Computed values

At the DFT-r2SCAN level, an O atom (bonded to 2 Ga and 1 Zn; 2.80 Å from the defect) at an O vacancy (charge +2; the missing O was bonded to 1 Ga and 2 Zn; nearest metals Zn at 2.2 Å, Zn at 2.4 Å, Ga at 2.5 Å, Ga at 2.7 Å and Ga at 2.7 Å) in amorphous InGaZnO₄ generated with a cooling rate of 270 K/ps (remark: not checked against measurements; a learned potential made the glass; includes a lasting rearrangement of the glass; without the cell's charged background, about 0.2 eV higher per unit of positive charge; with the core hole its sign may differ) shows an initial-state O 1s core-level binding energy shift relative to the O average in the defect-free film of 0.40 eV and an O 1s binding energy shift in the initial-state approximation, relative to the same atom without the defect of 0.69 eV.